DFT results

## Zn at the Σ7 (111) twist grain boundary in fcc Cu, 0.86 solute atoms per nm²
GGA-PBEsol results
remark: the same calculation in r2SCAN missed its lab check
segregation energy at the most favorable segregation site, referenced to the lowest-energy bulk Cu site (negative means segregation is favorable): -0.07 eV